r2SCAN+rVV10 run on hexagonal Rb2Te2 (space group No. 189) finished: NN Te–Te separation = 2.79 angstrom, nearest-neighbour Rb–Te distance = 3.66 angstrom
r²SCAN run on orthorhombic Y3Ag2Ga9 (space group No. 71) finished: reflectivity for light of wavelength 450 nm = 59 %, reflectivity for light of wavelength 550 nm = 61 %, reflectivity for light of wavelength 633 nm = 58 %, reflectivity for light of wavelength 650 nm = 58 %
r²SCAN run on triclinic La7Nb3W4O30 (space group No. 2) finished: formation energy from the elements = -3.19 eV per atom
r²SCAN run on orthorhombic SrGa2Ge2 (space group No. 62) finished: unscreened plasma energy of the conduction electrons = 2.01 eV, minimum unscreened plasma energy over polarizations = 1.35 eV, first (lowest) plasmon energy = 13.51 eV, absorptance averaged over the solar spectrum in the opaque limit = 50 %, fraction of daylight transmitted by a 10-nm-thick film = 13 %, spectral width of the hyperbolic regime = 0.02 eV
r²SCAN run on orthorhombic Y6Fe2Bi (space group No. 71) finished: D(E_F) = 0.63 per eV per atom
r²SCAN run on cubic La5Ir3In2 (space group No. 199) finished: mean Bader charge on lanthanum atoms = 1.27 e, mean Bader charge on iridium atoms = -1.94 e, mean Bader charge on indium atoms = -0.28 e
r2SCAN+rVV10 run on Ba3Pd2Bi4 (space group C2/m) finished: V/N = 33.4 Å3/atom
r²SCAN run on orthorhombic Sc3CSb (space group No. 65) finished: plasma frequency ω_p = 2.69 eV, root mean square (RMS) electron velocity on the Fermi surface = 3.21 ×10⁵ m/s, product of electrical resistivity ρ and carrier mean free path λ = 23.0 ×10⁻¹⁶ Ω m², minimum plasma frequency = 2.25 eV, largest principal plasma frequency = 3.14 eV, ρ × λ (best axis) = 17.6 ×10⁻¹⁶ Ω m²
r²SCAN run on tetragonal Ti4FePd3 (space group No. 123) finished: G = 57.5 GPa, E = 153 GPa, Poisson's ratio ν = 0.33, ρ_calc = 7.86 g/cm3, bulk modulus (K) = 151 GPa, universal anisotropy = 0.70
r²SCAN run on monoclinic La3Ni2In3 (space group No. 12) finished: 5s orbital population per In atom (occupied states) = 1.2, band center ε_5s − E_F of occupied In states = -5.65 eV, 5p orbital population per In atom (occupied states) = 2.1, band center ε_5p − E_F of occupied In states = -1.89 eV
r²SCAN run on Tl4BiPa3O12 (space group Im-3m) finished: energy above hull (E_hull) = 53 meV/atom, atomisation energy per atom = 5.62 eV per atom, ρ_calc = 9.72 g/cm3, formation energy with SOC = -2.381 eV per atom
r²SCAN run on Ni7Ge3 (space group C2/m) finished: formation energy from the elements = -0.22 eV per atom
HSE06 run on CsK2BSe3 (space group Pmmn) finished: calculated direct gap E_g^dir = 3.34 eV, calculated band gap with SOC = 2.99 eV
HSE06 run on monoclinic WO2F (space group No. 15) finished: highest W on-site moment magnitude within atom-centered spheres = 0.42 μB
r²SCAN run on orthorhombic CaLaNi2Ga4 (space group No. 38) finished: absorptive part of the interband relative permittivity at 3 eV = 13, absorptive part of the interband relative permittivity at 5 eV = 8.1
r2SCAN+rVV10 run on monoclinic Rb5H3Cl2 (space group No. 12) finished: nearest-neighbour Rb–H distance = 2.79 angstrom, nearest-neighbour Rb–Cl distance = 3.32 angstrom